DFT results

crystal	symmetry	case	method	remark	enthalpy of formation [eV/atom]	measured
TaTi3Si4	Pmmm	-	DFT (PBEsol)	-	-0.54	-
AgCaFO	P4/nmm	-	SevenNet-0 (machine-learned potential)	-	-1.95	-
CuCr2O3	C2/m	-	DFT (PBEsol)	-	-1.22	-
Mo3ReS8	Imm2	-	SevenNet-0 (machine-learned potential)	doubtful: it includes the strain energy of another functional's geometry	-0.75	-
rutile-type O2Si	-	-	rSCAN	-	-2.94	formation enthalpy -3.0207 eV/atom (stishovite, 298 K)
FeNaO6Ti2	P4mm	-	PBE+U	-	-2.68	-
ordered Ta0.5Nb0.5P	Pmm2	Pmm2-type order, 25% pairs of dissimilar atoms	RPBE	doubtful: it includes the strain energy of another functional's geometry	-0.92	-
Ti3Se4Te2	P-3m1	-	rev-vdW-DF2	-	-1.01	-
Zr2NP	R-3m	-	DFT (PBE)	-	-1.46	-
Ca2Mn2N	P4/mmm	-	PET-OMat-S (machine-learned potential)	-	-0.11	-
Cd5MgS5Se	P31m	-	rSCAN	doubtful: it includes the strain energy of another functional's geometry	-0.92	-
Nb2NiO9Pb3	Cm	-	PBE+U	-	-2.21	-
Al2CoTi	Fm-3m	-	MACE-MPA-0 (machine-learned potential)	-	-0.31	-
PbGa2H2	P-3m1	-	DFT (PBEsol)	-	0.17	-
C6Si5Sn	P3m1	-	optB86b-vdW	doubtful: it includes the strain energy of another functional's geometry	-0.02	-
Zn5S2SeTe2	I-4m2	-	PBE+D3(BJ)	doubtful: it includes the strain energy of another functional's geometry	-0.58	-